Computed values

compound & space group & functional & bulk modulus B [GPa] \\
\hline
AgCu2Co7 & Amm2 & PET-OMat-S (machine-learned potential) & 160 \\
B3N2As & R32 & DFT-LDA & 56 \\
La4SrSe5 & I4/mmm & DFT (PBEsol) & 70 \\
SnAu2Sr3 & P4/mmm & PET-OMat-S (machine-learned potential) & 34 \\